First-principles data

At the HSEsol level, cubic cesium sodium lanthanum bromide shows a formation energy of -2.03 eV/atom.

At the r2SCAN level, BaMgMn4As4 in I4mm shows a formation energy of -0.73 eV/atom.